Computed values

According to GGA-PBE, GaAlN₂ in P3m1 (applied [0001]–[1-100] shear of +4.5%) has a mean NN distance of 1.923 Å, a smallest first-neighbour distance of nitrogen of 1.910 Å and a distance from N to its farthest first-shell neighbor of 1.988 Å. According to GGA-PBEsol, VMo2CrN4 in P-6m2 (+5.4% shear strain between [11-20] and [0001]) has a mean NN distance of 2.012 Å, a smallest first-neighbour distance of chromium of 1.958 Å and a distance from Cr to its farthest first-shell neighbor of 2.085 Å. According to GGA-PBEsol, WIrCoAl in P4mm (on the lattice of TiIrCoAl) has a mean NN distance of 2.519 Å and an average W-site bond length (14 nearest neighbors) of 2.770 Å. According to GGA-PBEsol, InGaAlP₃ in Imm2 (in the unit cell of InGaAlAs₃) has a mean NN distance of 2.492 Å and an average P-site bond length (4 nearest neighbors) of 2.518 Å. At the r²SCAN level, KNaNiF₄ in Fmm2 ((110)-plane biaxial strain: +2%, cell clamped out of plane) shows a mean NN distance of 2.141 Å, a smallest first-neighbour distance of potassium of 2.501 Å and a distance from K to its farthest first-shell neighbor of 2.848 Å. According to GGA-PBEsol, Al₅Co₂MnPtNi in Pm (in the unit cell of Fe₅Co₂MnPtNi) has a mean NN distance of 2.431 Å and a mean first-shell distance ⟨R⟩ for the Al site of 2.593 Å. At the PBE+D3(BJ) level, Mo2SSe2Te in P3m1 (+4.5% shear strain between [11-20] and [0001]) shows a mean NN distance of 2.519 Å, a smallest first-neighbour distance of tellurium of 2.693 Å and a distance from Te to its farthest first-shell neighbor of 2.701 Å. According to GGA-PBEsol, K₂MnCoF₆ in P4/mmm (+2.4% strain along [100], no Poisson relaxation) (remark: not the ground state) has a mean NN distance of 2.205 Å, a smallest first-neighbour distance of cobalt of 2.037 Å and a distance from Co to its farthest first-shell neighbor of 2.086 Å.